{"formula": "InAlS3", "sg": "P63/mmc, no. 194", "xc": "SevenNet-0 (machine-learned potential)", "lowest ω_opt(Γ) (< 0 if imaginary) [1/cm]": 50.10}
{"formula": "GeZrSi2O8", "sg": "I-4m2, no. 119", "xc": "PBE0@PBE", "theoretical Eg^dir [eV]": 3.959}
{"formula": "In4TeSeS2", "case": "sheet, -1% uniaxial strain in its plane, at right angles to a shortest lattice vector", "xc": "PBEsol", "theoretical bandgap [eV]": 1.47}
{"formula": "Nb7Mn3Si8", "sg": "Cmmm, no. 65", "xc": "PBE", "formation energy per atom [eV atom⁻¹]": -0.42}